DFT results

AlVO$_4$ (space group F$\bar{4}$3m, cubic), under 3 GPa pressure; HSE12s; calculated smallest direct gap: 5.644 eV
ordered Mg$_{0.75}$Zn$_{0.25}$Se (space group Amm2, orthorhombic), (010) plane strained biaxially by -1%; r2SCAN; calculated smallest direct gap: 2.779 eV
In2AlGaP2Sb2 (space group Cm), -1.6% biaxial strain in the (010) plane; TPSSh; calculated smallest direct gap: 1.180 eV
BeZn$_4$Se$_2$Te$_3$ (space group Cm, monoclinic), under 1 GPa pressure; r2SCAN; calculated smallest direct gap: 1.768 eV
CsIrSe2 (space group R-3m), on the lattice of CsIrS2; DD-RSH-CAM; calculated smallest direct gap: 2.303 eV
Li$_3$ClI$_2$ (space group Imm2, orthorhombic), +1.5% equibiaxial strain in (001), other strain components zero; HSE12s; calculated smallest direct gap: 5.232 eV
AgBS$_2$ (space group C2/c, monoclinic), (001) plane strained biaxially by -2%; HSE06+D3; calculated smallest direct gap: 2.992 eV; energy relative to the unstrained cell: 4.778 meV/atom; mean in-plane stress, positive in tension: -1.881 GPa
Ag₂BeS₄Ti (space group I4̄2m), -3% uniaxial deformation along [100], cell otherwise fixed; TPSSh; calculated smallest direct gap: 1.925 eV; energy relative to the unstrained cell: 5.204 meV/atom; uniaxial stress, positive in tension: -2.563 GPa
CaGeP2 (space group I-42d); HSE06; calculated smallest direct gap: 2.352 eV
Rb$_2$AgRhH$_6$ (space group P$\bar{3}$m1, trigonal), (0001) plane strained biaxially by -4.5%; HSE12s; calculated smallest direct gap: 3.493 eV
Ba2CN2Br2 (space group C2/m), -1% biaxial strain in the (001) plane; HSE06; calculated smallest direct gap: 5.231 eV
MoS$_2$ (space group P$\bar{6}$m2, hexagonal); HSE06; calculated smallest direct gap: 2.164 eV